* Re2FeB (P63/mmc): DFT (r2SCAN) ρ 14.63 g/cm3, energy relative to the most stable decomposition products 366 meV atom⁻¹, cohesive energy per atom 6.33 eV atom⁻¹, total density of states (TDOS) at EF 0.53 per eV per atom
* NH4Cu2F5·NH3 (Cc), (011) surface: r²SCAN+rVV10 (remark: perhaps lowered by a distortion) E_surf 0.32 J/m2
* SrMn3O4 (P-43m): hybrid DFT (HSE06) magnetic moment per atom 0.00 Bohr magnetons per atom
* Cu₃GdO₃ (P222₁, #17): DFT (r2SCAN) highest magnetic moment on any atom 6.86 μ_B, saturation magnetic polarisation Js 0.00 T, energy of the lowest non-ferromagnetic order relative to the ferromagnetic state -5 meV per magnetic atom
* W3CrPt8 (Cmmm): DFT (r2SCAN) shear modulus 135 GPa, elastic modulus (E) 351 GPa
* ScPdZnF₇ (P1, #1): DFT (r2SCAN) computed min. direct gap 1.64 eV
* Bi₂Cd₂Na₄O (I4/mmm, #139), start: HSE06: G0W0 from HSE06 with spin-orbit coupling classification margin from one-shot GW 0.26 eV, E_inv (G0W0, negative for inverted bands) -0.26 eV, lasting inversion energy E_inv at the G_0W_0 level 0.00 eV
* Fe₃Lu (R-3m, #166): DFT (r2SCAN) volume 15.0 A^3/atom
* Bi2Sb2TeSe5 (Pm): r²SCAN+rVV10 computed energy gap of a single layer in vacuum 0.90 eV
* WGaBa₃N₅ (C2/m, #12), non-spin-polarized: DFT (r2SCAN) E_form -0.95 eV atom⁻¹
* Sn₂PtMg (P-3m1, #164): DFT (r2SCAN) E_form -0.42 eV atom⁻¹
* Fe₅MnB₃ (I4/mcm, #140): DFT (r2SCAN) highest magnetic moment on any atom 2.96 μ_B, saturation magnetic polarisation Js 1.64 T, magnitude of the spin polarisation P at the Fermi energy 62 %, energy of the lowest non-ferromagnetic order relative to the ferromagnetic state 74 meV per magnetic atom
* SrTaCu2As3 (Cmce): DFT (r2SCAN) magnetic moment per atom 0.00 Bohr magnetons per atom
* IrZr₄Si₄ (C2/m, #12): DFT (r2SCAN) ρ 7.20 g/cm3, energy relative to the most stable decomposition products 2 meV atom⁻¹, cohesive energy per atom 6.45 eV atom⁻¹, total density of states (TDOS) at EF 0.31 per eV per atom
* RuO₇N₂ (Immm, #71): r²SCAN+rVV10 ρ 2.92 g/cm3, energy relative to the most stable decomposition products 23 meV atom⁻¹, cohesive energy per atom 4.12 eV atom⁻¹
* SnYSrSb₃ (P4mm, #99): DFT (r2SCAN) volume 29.8 A^3/atom